DFT results

compound & case & method & remark & stable charge state with the Fermi level at the VBM of orthorhombic Hf$_{0.5}$Zr$_{0.5}$O$_{2}$ [e] & stable charge state with the Fermi level at the CBM of orthorhombic Hf$_{0.5}$Zr$_{0.5}$O$_{2}$ [e] \\
\hline
an O vacancy near the interface of orthorhombic Hf0.5Zr0.5O2(100) on amorphous SiO2 & 0.3 Å into the orthorhombic Hf0.5Zr0.5O2 from interface 2, at a site bonded to 1 Hf + 1 Si + 1 Zr & r2SCAN & one site in one model; shallow levels aren't counted; the defect moves or rebonds away from this site; a charge that is stable in HSE06 wasn't tried in r2SCAN & 2 & 0.00 \\